{"compound": "CoNiIn2", "space_group": "P4/mmm", "system": "(100)-plane biaxial strain: +2%, cell clamped out of plane", "method": "WC", "net magnetic moment μ [μ_B/atom]": 0.14}
{"compound": "WO3 (tungstic oxide)", "space_group": "Cmcm", "system": "-3% axial strain along [100] at fixed cross-section", "method": "HSE06@PBE", "calculated bandgap [eV]": 2.95, "measured": "unstrained WO3 (phase not stated): band gap 2.8 eV (orthorhombic)"}
{"compound": "MgCdZn2O4", "space_group": "Amm2", "system": "+1.6% axial strain along [010] at fixed cross-section", "method": "PET-OMat-S (machine-learned potential)", "lowest optical phonon frequency at Γ (imaginary shown as negative) [cm⁻¹]": 57.27}
{"compound": "WMoO6", "system": "sheet, -1% biaxial strain in its plane", "method": "GLLB-SC", "calculated bandgap [eV]": 2.59}
{"compound": "In2GaSb3", "space_group": "P3m1", "method": "MACE-MPA-0 (machine-learned potential)", "heat of formation [eV atom⁻¹]": -0.12}
{"compound": "Ni2NCl", "space_group": "P-4m2", "method": "MACE-MPA-0 (machine-learned potential)", "lowest optical phonon frequency at Γ (imaginary shown as negative) [cm⁻¹]": 36.96}
{"compound": "WRuIrCo", "space_group": "Pmmm", "system": "+1.5% uniaxial strain along [100], other dimensions held", "method": "MACE-MPA-0 (machine-learned potential)", "remark": "without LO-TO splitting", "highest-frequency Γ mode without LO–TO splitting [cm⁻¹]": 193}
{"compound": "Sc2Ge2Te5", "space_group": "P-3m1", "method": "rev-vdW-DF2", "calculated lowest direct band-gap energy E_dir [eV]": 0.781}